PBEsol on HSE06 geometries run on diamond (carbon), substitutional nickel, charge -2, spin 1, about C3v symmetry, nucleus: C with 4 C at 1.54 to 1.55 Å, 2.96 Å from the atom with the most spin, mean of 3 alike finished: ¹³C Fermi contact term a = 2.83 MHz, ¹³C anisotropic hyperfine parameter b (A∥ = a + 2b) = 0.37 MHz, integrated spin magnetization in the atom's Voronoi volume = 0.010 electrons
r²SCAN on HSE06 geometries run on beta-silicon carbide, substitutional cobalt on the silicon site, 3C polytype, charge -1, spin 2, about D2d symmetry, nucleus: C with 4 Si at 1.87 to 1.89 Å, 4.77 Å from the atom with the most spin, mean of 8 alike (remark: in a test radical the isotropic part was over 25% off the all-electron value) finished: ¹³C Fermi contact term a = 3.13 MHz, ¹³C anisotropic hyperfine parameter b (A∥ = a + 2b) = 0.57 MHz